Relaxed structures from a DFT study of Ga at the Σ5 (001) twist grain boundary in bcc Mo

They can include metastable forms and reference structures, such as a clean host or a free molecule. Learned potentials proposed many of the starting structures, and made any amorphous part.

A slab (1 Ga and 164 Mo atoms), relaxed in r2SCAN with the first 32 atoms held:
165
Lattice="9.9636 0 0 0 9.9636 0 0 0 38.3" pbc="T T F"
Mo 6.091 0.108 15.738
Mo 8.925 0.887 15.743
Mo 5.013 2.987 15.703
Mo 1.109 5.09 15.738
Mo 3.943 5.869 15.743
Mo 0.031 7.969 15.703
Mo 1.841 2.189 15.95
Mo 8.189 3.787 15.952
Mo 6.823 7.171 15.95
Mo 3.207 8.769 15.952
Mo 3.747 1.057 17.239
Mo 6.282 4.921 17.241
Mo 8.729 6.039 17.239
Mo 1.3 9.903 17.241
Mo 6.525 2.136 17.725
Mo 3.495 3.86 17.706
Mo 1.543 7.118 17.725
Mo 8.477 8.842 17.706
Mo 9.441 1.721 18.032
Mo 0.591 4.265 18.031
Mo 4.458 6.703 18.032
Mo 5.572 9.247 18.031
Mo 1.653 2.368 19.405
Mo 8.374 3.621 19.4
Mo 6.635 7.35 19.405
Mo 3.392 8.603 19.4
Mo 7.506 0.505 19.589
Mo 4.61 1.551 19.585
Mo 5.417 4.436 19.588
Mo 2.524 5.487 19.589
Mo 9.592 6.533 19.585
Mo 0.435 9.418 19.588
Mo 8.778 1.11 6.5
Mo 2.245 1.885 6.505
Mo 4.792 3.1 6.501
Mo 8.226 3.881 6.504
Mo 0.805 5.091 6.501
Mo 4.242 5.868 6.501
Mo 6.785 7.079 6.504
Mo 0.255 7.859 6.502
Mo 2.802 9.075 6.504
Mo 6.232 9.85 6.5
Mo 1.016 0.008 7.944
Mo 4.031 0.988 7.944
Mo 6.992 2 7.941
Mo 0.047 2.98 7.94
Mo 3.007 3.991 7.943
Mo 6.024 4.975 7.946
Mo 8.986 5.985 7.946
Mo 2.04 6.968 7.943
Mo 5 7.979 7.94
Mo 8.018 8.96 7.941
Mo 6.013 0.001 9.538
Mo 8.998 0.994 9.538
Mo 5.011 2.988 9.534
Mo 8.006 3.983 9.549
Mo 1.025 4.986 9.538
Mo 4.022 5.973 9.538
Mo 7.005 6.976 9.549
Mo 0.036 7.971 9.534
Mo 3.02 8.967 9.55
Mo 2.027 1.992 9.55
Mo 4.014 0.997 11.111
Mo 7.004 1.995 11.098
Mo 0.034 2.989 11.098
Mo 3.023 3.982 11.099
Mo 6.016 4.98 11.109
Mo 8.995 5.979 11.109
Mo 2.024 6.977 11.099
Mo 5.014 7.971 11.098
Mo 8.007 8.965 11.098
Mo 1.033 9.963 11.111
Mo 6.012 0.007 12.674
Mo 8.999 0.988 12.675
Mo 2.017 1.996 12.721
Mo 5.013 2.99 12.665
Mo 8.016 3.981 12.721
Mo 1.025 4.992 12.673
Mo 4.022 5.967 12.674
Mo 6.996 6.978 12.721
Mo 0.034 7.969 12.665
Mo 3.031 8.963 12.721
Mo 7.006 2.013 14.229
Mo 0.033 2.988 14.222
Mo 3.025 3.965 14.23
Mo 2.024 6.994 14.23
Mo 5.016 7.972 14.222
Mo 8.007 8.947 14.229
Mo 1.072 0.007 14.261
Mo 3.976 0.988 14.26
Mo 6.051 4.991 14.26
Mo 8.961 5.968 14.259
Mo 2.523 0.501 21.052
Mo 9.502 1.535 21.057
Mo 6.527 2.492 21.067
Mo 3.5 3.493 21.065
Mo 0.528 4.454 21.055
Mo 7.505 5.483 21.053
Mo 4.519 6.515 21.056
Mo 1.546 7.473 21.068
Mo 8.483 8.476 21.063
Mo 5.512 9.434 21.056
Mo 1.53 2.484 22.62
Mo 8.5 3.498 22.624
Mo 6.511 7.465 22.622
Mo 3.519 8.48 22.619
Mo 7.504 0.501 22.657
Mo 4.52 1.498 22.658
Mo 5.51 4.485 22.657
Mo 2.522 5.482 22.658
Mo 9.5 6.479 22.656
Mo 0.527 9.468 22.658
Mo 2.524 0.496 24.196
Mo 9.497 1.499 24.201
Mo 6.513 2.491 24.2
Mo 3.519 3.485 24.204
Mo 0.531 4.482 24.196
Mo 7.503 5.478 24.198
Mo 4.516 6.481 24.199
Mo 1.53 7.473 24.196
Mo 8.501 8.467 24.201
Mo 5.514 9.466 24.199
Mo 7.504 0.503 25.805
Mo 4.526 1.496 25.801
Mo 1.531 2.488 25.78
Mo 8.501 3.483 25.802
Mo 5.514 4.483 25.8
Mo 2.52 5.483 25.805
Mo 9.502 6.475 25.799
Mo 6.511 7.474 25.785
Mo 3.516 8.47 25.791
Mo 0.529 9.463 25.801
Mo 2.522 0.484 27.343
Mo 6.509 2.5 27.331
Mo 3.53 3.485 27.348
Mo 0.527 4.49 27.34
Mo 7.502 5.468 27.346
Mo 4.508 6.475 27.346
Mo 1.533 7.464 27.317
Mo 8.518 8.459 27.344
Mo 9.497 1.494 27.358
Mo 5.509 9.472 27.351
Mo 1.534 2.495 28.897
Mo 6.511 7.466 28.902
Mo 7.486 0.496 28.956
Mo 4.513 1.514 28.972
Mo 8.493 3.455 28.994
Mo 5.524 4.5 28.979
Mo 2.508 5.481 28.993
Mo 9.515 6.478 28.964
Mo 3.512 8.444 28.971
Mo 0.556 9.464 28.97
Mo 1.504 7.499 30.32
Mo 2.536 0.606 30.409
Mo 6.496 2.458 30.375
Mo 3.427 3.502 30.419
Mo 0.543 4.345 30.416
Mo 7.486 5.589 30.412
Mo 4.636 6.476 30.423
Mo 8.458 8.426 30.434
Mo 5.499 9.384 30.45
Mo 9.601 1.479 30.493
Ga 7.511 0.485 31.834
Mo 1.54 2.481 31.805
Mo 6.56 7.552 31.81

A slab (1 Ga and 163 Mo atoms), relaxed in r2SCAN with the first 32 atoms held:
164
Lattice="9.9636 0 0 0 9.9636 0 0 0 38.3" pbc="T T F"
Mo 6.091 0.108 15.738
Mo 8.925 0.887 15.743
Mo 5.013 2.987 15.703
Mo 1.109 5.09 15.738
Mo 3.943 5.869 15.743
Mo 0.031 7.969 15.703
Mo 1.841 2.189 15.95
Mo 8.189 3.787 15.952
Mo 6.823 7.171 15.95
Mo 3.207 8.769 15.952
Mo 3.747 1.057 17.239
Mo 6.282 4.921 17.241
Mo 8.729 6.039 17.239
Mo 1.3 9.903 17.241
Mo 6.525 2.136 17.725
Mo 3.495 3.86 17.706
Mo 1.543 7.118 17.725
Mo 8.477 8.842 17.706
Mo 9.441 1.721 18.032
Mo 0.591 4.265 18.031
Mo 4.458 6.703 18.032
Mo 5.572 9.247 18.031
Mo 1.653 2.368 19.405
Mo 8.374 3.621 19.4
Mo 6.635 7.35 19.405
Mo 3.392 8.603 19.4
Mo 7.506 0.505 19.589
Mo 4.61 1.551 19.585
Mo 5.417 4.436 19.588
Mo 2.524 5.487 19.589
Mo 9.592 6.533 19.585
Mo 0.435 9.418 19.588
Mo 8.779 1.109 6.5
Mo 2.245 1.885 6.504
Mo 4.792 3.1 6.502
Mo 8.226 3.881 6.504
Mo 0.806 5.091 6.501
Mo 4.242 5.868 6.501
Mo 6.786 7.078 6.504
Mo 0.256 7.859 6.502
Mo 2.803 9.074 6.504
Mo 6.232 9.85 6.5
Mo 1.017 0.008 7.944
Mo 4.031 0.988 7.944
Mo 6.993 1.999 7.941
Mo 0.047 2.98 7.94
Mo 3.008 3.991 7.943
Mo 6.024 4.974 7.946
Mo 8.987 5.984 7.946
Mo 2.04 6.968 7.943
Mo 5.001 7.979 7.94
Mo 8.019 8.96 7.941
Mo 6.013 0.001 9.538
Mo 8.999 0.994 9.538
Mo 2.028 1.992 9.55
Mo 5.011 2.988 9.534
Mo 8.006 3.983 9.549
Mo 1.025 4.986 9.538
Mo 4.023 5.973 9.538
Mo 7.005 6.976 9.549
Mo 0.037 7.971 9.534
Mo 3.02 8.967 9.55
Mo 4.015 0.996 11.11
Mo 7.005 1.995 11.098
Mo 0.034 2.988 11.098
Mo 3.023 3.982 11.099
Mo 6.017 4.98 11.109
Mo 8.995 5.979 11.109
Mo 2.025 6.977 11.099
Mo 5.014 7.971 11.098
Mo 8.007 8.965 11.098
Mo 1.034 9.962 11.11
Mo 6.012 0.007 12.674
Mo 8.999 0.988 12.675
Mo 2.017 1.996 12.721
Mo 5.014 2.99 12.665
Mo 8.016 3.981 12.721
Mo 1.026 4.992 12.673
Mo 4.023 5.967 12.674
Mo 6.996 6.978 12.721
Mo 0.034 7.969 12.665
Mo 3.031 8.963 12.721
Mo 7.006 2.013 14.229
Mo 0.033 2.988 14.222
Mo 3.025 3.965 14.229
Mo 2.024 6.994 14.23
Mo 5.016 7.972 14.222
Mo 8.007 8.947 14.229
Mo 1.072 0.007 14.261
Mo 3.976 0.988 14.26
Mo 6.051 4.991 14.26
Mo 8.961 5.968 14.259
Mo 2.522 0.504 21.053
Mo 9.501 1.536 21.056
Mo 6.527 2.492 21.065
Mo 3.5 3.495 21.065
Mo 0.529 4.454 21.055
Mo 7.504 5.485 21.05
Mo 4.518 6.516 21.055
Mo 1.544 7.475 21.064
Mo 8.481 8.478 21.064
Mo 5.508 9.436 21.054
Mo 1.528 2.487 22.626
Mo 8.5 3.501 22.624
Mo 6.51 7.468 22.619
Mo 3.517 8.483 22.622
Mo 7.504 0.503 22.658
Mo 4.517 1.501 22.66
Mo 5.509 4.489 22.658
Mo 2.521 5.484 22.66
Mo 9.499 6.481 22.659
Mo 0.527 9.471 22.66
Mo 2.521 0.502 24.198
Mo 9.496 1.504 24.198
Mo 6.511 2.496 24.195
Mo 3.516 3.49 24.204
Mo 0.53 4.487 24.197
Mo 7.504 5.483 24.195
Mo 4.515 6.485 24.195
Mo 1.529 7.478 24.194
Mo 8.499 8.472 24.201
Mo 5.511 9.47 24.194
Mo 7.503 0.505 25.801
Mo 4.52 1.503 25.804
Mo 1.527 2.494 25.808
Mo 8.498 3.487 25.797
Mo 5.509 4.487 25.8
Mo 2.517 5.485 25.806
Mo 9.502 6.48 25.801
Mo 6.509 7.476 25.77
Mo 3.515 8.473 25.793
Mo 0.532 9.469 25.804
Mo 2.516 0.498 27.349
Mo 9.492 1.503 27.346
Mo 6.508 2.494 27.321
Mo 3.523 3.486 27.35
Mo 0.534 4.492 27.346
Mo 7.515 5.477 27.341
Mo 4.508 6.469 27.34
Mo 1.526 7.477 27.32
Mo 8.506 8.484 27.343
Mo 5.498 9.477 27.338
Mo 6.508 7.475 28.885
Mo 7.479 0.518 28.963
Mo 4.501 1.52 28.99
Mo 1.526 2.492 28.979
Mo 8.516 3.47 28.989
Mo 5.535 4.471 28.964
Mo 2.501 5.469 28.988
Mo 9.515 6.504 28.965
Mo 3.502 8.45 28.963
Mo 0.549 9.482 28.987
Mo 6.508 2.493 30.32
Mo 1.528 7.477 30.319
Mo 2.64 0.518 30.404
Mo 9.511 1.379 30.402
Mo 3.503 3.612 30.404
Mo 0.408 4.473 30.402
Mo 7.504 5.608 30.413
Mo 4.636 6.479 30.413
Mo 8.376 8.477 30.416
Mo 5.508 9.347 30.411
Ga 1.525 2.497 31.756
Mo 6.505 7.479 31.796
